First-principles data

low-density amorphous InGaZnO4 (4.75 g/cm³), Zn atom (bonded to 4 O at 1.95 to 2.04 Å), defect-free, quenched sample 2 by LAK on r2SCAN geometries (remark: such values missed their lab check; a learned potential made the glass) => ⁶⁷Zn quadrupole coupling C_Q (eQV_zz/h) -19.2 MHz